intermetallic Rh<sub>5</sub>PtAl<sub>6</sub> in C2/m, Ge on the Al site (next to 6 Al, 2 Pt and 6 Rh), 1 out of 18 by r2SCAN+SOC => substitution energy 2.0 eV
CGe<sub>8</sub>Sn in Cm, In on the Ge site (site 4 of 8), 1 out of 24 by hybrid DFT (HSE06) => substitution energy 0.8 eV
intermetallic NbMo<sub>4</sub>Pt<sub>2</sub>Cu in P-4m2, Pd on the Cu site, 1 out of 4 by DFT (r2SCAN) => substitution energy -0.4 eV
intermetallic La<sub>2</sub>Rh<sub>4</sub>ZnGa<sub>3</sub> in P-4m2, Li on the Zn site, 1 out of 4 by r2SCAN+rVV10 => substitution energy 0.4 eV
magnesium rhodium platinum boride MgRh<sub>2</sub>PtB in P4/mmm, Ga on the B site, 1 out of 8 by DFT (PBEsol) => substitution energy 1.8 eV
magnesium mercury zinc sulfide MgHgZn<sub>2</sub>S<sub>4</sub> in I-42m, Cu on the Hg site, 1 out of 4 by PET-OMat-S (machine-learned potential) => substitution energy 0.2 eV
thallium tin sulfide Tl<sub>2</sub>Sn<sub>2</sub>S<sub>3</sub> in C2/c, Ga on the Sn site, 1 out of 8 by hybrid DFT (HSE06) (remark: doubtful: it includes the strain energy of another functional's geometry) => substitution energy 0.8 eV
Ba2BiTaO6 in R-3, Zr substituting for Bi, 1 in 4 by DFT (PBEsol) => substitution energy -4.9 eV